First-principles data

compound, system, method, remark, mean effective coordination number of La, mean bond length of La [Å], mean Bader charge of La [e], shortest distance from La to La [Å], shortest distance from La to O vacancy [Å], mean change in the bond vectors far from the dopants [Å]
"freestanding (001)-oriented ZrO2 thin film 6 cation layers thick, cut from the ferroelectric orthorhombic Pca2_1 phase", "polar axis c, 1×2 cell, with 2 × (OH⁻ added on the positive face and H⁺ added on the negative face), doped with 2 La for Zr and 1 O vacancy per 53 Å² cell, dopants in the middle layers", r2SCAN+rVV10, not checked against measurements; the doped film is only metastable, 6.0, 2.381, 2.12, 3.58, 1.81, 0.16